GaInAsSb in Pmm2 by DFT (r2SCAN) => cell volume per atom 28.6 Å^3/atom
Mg2CdZn3O6 in P3m1 by PBEsol+D3 => cell volume per atom 10.0 Å^3/atom
InAg7O4 in C2/m, at 5 GPa by DFT-PBE => cell volume per atom 17.6 Å^3/atom
Li4BaN2 in I4_1/amd, +0.5% biaxial strain in the (110) plane by PBE+D3(BJ) => cell volume per atom 14.7 Å^3/atom